Calculated properties

Mg2SnCdSe4 (space group C2/m) was studied in B3LYP, where its calculated minimum direct band gap equals 2.542 eV. Sn4Ta4TeSe3 (space group I4mm) (-1% biaxial strain in the (001) plane) was studied in HSE06+D3(BJ), where its volume per atom equals 21.1 Å3/atom. Within SevenNet-l3i5+D3(BJ) (machine-learned potential), Bi2TaSbO8 (space group P2/c) is found to have a volume per atom of 15.8 Å3/atom. Within DFT-HSE06, TlMgSbBr6 (space group P-31m) is found to have a crystal density of 3.977 g cm⁻³, a nearest-neighbor distance averaged over all atoms of 2.788 Å, a length of lattice vector a of 7.079 Å and a c-axis lattice parameter of 15.97 Å. FrK2Ag3Sb2 (space group R-3m) (on the lattice of FrRb2Ag3Sb2) was studied in DFT-r2SCAN, where its Voigt–Reuss–Hill shear modulus equals 8.99 GPa, its E_VRH equals 22.52 GPa, its C11 equals 24.73 GPa, its C12 equals 7.88 GPa and its C13 equals 11.36 GPa. Within HSE06+D3, GeH3Br (space group Cmc21) is found to have a calculated bandgap energy of 5.39 eV. Within rev-vdW-DF2, HfTa2Te6 (space group C2/m) is found to have a density of states N(E) averaged over approximately EF ± 0.2 eV of 0.580 states/eV per atom. Within DFT-r2SCAN, KAu2As (space group Cmcm) is found to have a volume per atom of 28.8 Å3/atom. Within DFT-PBEsol, BeMg6Te7 (space group R3) is found to have a bulk modulus B of 39 GPa. Ru3Mo3Ni2 (space group P4mm) was studied in MACE-MPA-0 (machine-learned potential), where its bulk modulus B equals 277 GPa. ReFe (space group C2/m) (on the lattice of MnFe) was studied in DFT-PBEsol, where its nearest-neighbor distance averaged over all atoms equals 2.325 Å and its average of the 12 shortest interatomic distances from the Re site equals 2.431 Å. Within N12, In2Al2PSb3 (space group P-4m2) is found to have a volume per atom of 29.0 Å3/atom.